Simulation summary

When the W-Co-Al compound WCo4Al5 [P4/mmm, tetragonal] is calculated with DFT (r2SCAN), the bulk modulus K is 192 GPa.

When Ti2WGe2 [P4/mbm] is calculated with PET-OMat-S (machine-learned potential), the volume is 15.7 Å³/atom.

When strontium calcium titanium oxide (SrCa3Ti4O12) [Amm2, orthorhombic] is calculated with DFT (r2SCAN), the ρ_calc is 4.293 g/cm³, the mean nearest-neighbour distance is 2.048 Å, the lattice constant a is 7.714 Å, the lattice constant b is 7.670 Å, the length of lattice vector c is 7.731 Å and the Ca-site bond distance averaged over the first neighbor shell is 2.463 Å.

When Li2RaGeSe4 [I-42m] (-2.4% uniaxial strain along [100]) is calculated with hybrid DFT (HSE06), the CBM effective mass is 0.40 m_0.

We ran TASK on Br2FLa [P6_3/mmc, hexagonal] and found that its calculated direct gap Eg,dir is 4.921 eV.

When the Pd-Cd compound Pd4Cd3 [R-3, rhombohedral] is calculated with PET-OMAD-S (machine-learned potential), the volume is 16.3 Å³/atom.

When scandium bismuth sulfide (ScBiS3) [R3c, rhombohedral] ((0001) plane strained biaxially by -2%) is calculated with hybrid DFT (HSE06) (remark: doubtful: two programs disagree under PBEsol), the harmonic mean of the directional hole effective masses is 0.939 m_0.

We ran DFT (r2SCAN) on the Nb-W-Co-Al compound Nb4W2CoAl [R-3m, rhombohedral] and found that its net magnetic moment μ is 0.21 μB/atom.

We ran DFT (PBEsol) on SrLi2Pd [Cmcm] and found that its lowest zone-centre optic mode frequency (negative when imaginary) is 46.41 cm-1.

We ran DFT (PBEsol) on the Al-Co-Ag compound AlCoAg14 [Cmmm, orthorhombic] and found that its E_form is 0.07 eV atom⁻¹.

When CaInCuS3 [Cmcm] is calculated with DFT (PBEsol), the calculated band gap Eg is 0.69 eV.

We ran DFT (PBEsol) on chromium vanadium molybdenum oxide (CrV2MoO6) [R3, rhombohedral] (-2.4% biaxial (0001) strain at constant perpendicular cell length) (remark: doubtful) and found that its strain energy Es is 17.55 meV atom⁻¹.